HISS run on oxygen-vacancy–fluorine complex near the interface of m-HfO2(001) grown on a-SiO2, 2.0 angstroms inside the SiO2 (amorphous) from interface 1 (remark: one site in one model; shallow levels aren't counted) finished: stable charge with the Fermi level at the VBM of monoclinic HfO2 = 1 e, stable charge with the Fermi level at the CBM of monoclinic HfO2 = -1 e